At the rev-vdW-DF2 level, V₂Zr₃S₃Se₇ in No. 156 shows a volume of 22 Å³/atom.